DFT results

compound & symmetry & system & theory & remark & result \\
\hline
monoclinic hafnium(IV) oxide & P2$_{1}$/c & copper dopant on a hafnium site (CuHf), μ$_{tot}$(q = 0) = 1 μB, μ$_{tot}$(q = -1) = 2 μB, q = -1 in a metastable atomic configuration & DD-r2SCAN & the same atoms are lower as another defect & acceptor ionization energy (0/−1) 1.50 eV; (0/−1) level's depth below the conduction band minimum 5.08 eV \\
monoclinic zirconium(IV) oxide & P2$_{1}$/c & oxygen vacancy (VO), at the O site with 3 Zr neighbors (average distance 2.09 Å), spin moment 1 μB in the +1 charge state and 0 μB in the 0 charge state, with the 0 charge state in a metastable structure & hybrid DFT (HSE06) & - & (+1/0) level relative to the valence band maximum 4.15 eV; donor ionization energy (+1/0) 1.14 eV \\
3C-carborundum & F$\bar{4}$3m & strontium dopant on a carbon site (SrC) & G0W0 from r2SCAN + r2SCAN relaxation energies & not converged with the cell's size; not checked against measurements & (+2/+1) level relative to the valence band maximum 1.57 eV \\
O adatom defect in free-standing monolayer SnO & - & - & rev-vdW-DF2 & one charge is never the lowest in HSE06 (negative U); such values missed their lab check & (+2/+1) level relative to the valence band maximum -0.01 eV; (+2/+1) level's depth below the conduction band minimum 3.05 eV; CTL (+2/+1) w.r.t. vacuum -5.59 eV; (+1/0) level relative to the valence band maximum 0.04 eV; donor ionization energy (+1/0) 3.01 eV; CTL (+1/0) w.r.t. vacuum -5.55 eV \\
wurtzite cadmium monosulfide & P6$_{3}$mc & ruthenium dopant on a cadmium site (RuCd) & r2SCAN+rVV10 with HSE06 band edges & less sure for a partly filled d or f shell & (+2/+1) level relative to the valence band maximum 0.80 eV; (+2/+1) level's depth below the conduction band minimum 1.43 eV; (+1/0) level relative to the valence band maximum 1.28 eV; donor ionization energy (+1/0) 0.95 eV \\
hafnium zirconate & Pc & magnesium dopant on a hafnium site (MgHf), total magnetic moment 1 μB for q = -1 and 0 μB for q = -2 & HISS & one charge is never the lowest (negative U); this method missed its lab check & (−1/−2) level relative to the valence band maximum 1.67 eV; (−1/−2) level's depth below the conduction band minimum 4.83 eV \\
c-boron nitride & - & zirconium dopant on a boron site (ZrB) & DD-RSH-CAM & not converged with the cell's size; less sure for a partly filled d or f shell; this method missed its lab check & (+1/0) level relative to the valence band maximum 5.16 eV; donor ionization energy (+1/0) 1.38 eV \\
Te-for-S substitution in a freestanding monolayer of GaS & - & - & r2SCAN+rVV10 & such values missed their lab check & (+1/0) level relative to the valence band maximum -0.33 eV; donor ionization energy (+1/0) 3.14 eV; CTL (+1/0) w.r.t. vacuum -6.82 eV; (0/−2) level relative to the valence band maximum 3.55 eV; (0/−2) level's depth below the conduction band minimum -0.74 eV; CTL (0/-2) w.r.t. vacuum -2.94 eV \\
Mo-site Bi in free-standing 2H-MoS$_{2}$ single layer & - & - & r2SCAN+rVV10 + SOC & such values missed their lab check & (−1/−2) level relative to the valence band maximum 2.24 eV; (−1/−2) level's depth below the conduction band minimum -0.51 eV; CTL (-1/-2) w.r.t. vacuum -3.88 eV \\
calcium difluoride & Fm$\bar{3}$m & zinc interstitial defect (Zn$_{i}$) & DD-RSH-CAM & a lower state may be missing; the host's gap may be too wide; this method missed its lab check & (+2/0) level relative to the valence band maximum 9.41 eV; (+2/0) level's depth below the conduction band minimum 3.93 eV; (0/−2) level relative to the valence band maximum 11.46 eV; (0/−2) level's depth below the conduction band minimum 1.88 eV \\
beta-Si3N4 & P63/m & Si on N's site next to a vacancy of N, on the N site with 3 Si neighbours at a mean 1.73 Å and the N site with 3 Si neighbours at a mean 1.74 Å, net spin 0 μB at charge 0 and 1 μB at charge -1, in a metastable form at charge -1 & DFT (r2SCAN) & one charge is never the lowest (negative U); this method missed its lab check & acceptor ionization energy (0/−1) 3.08 eV; (0/−1) level's depth below the conduction band minimum 1.91 eV \\
zinc monoxide & - & zinc vacancy (VZn), total magnetic moment 1 μB for q = -1 and 0 μB for q = -2 & HISS & this method missed its lab check & (−1/−2) level relative to the valence band maximum 1.62 eV; (−1/−2) level's depth below the conduction band minimum 1.84 eV \\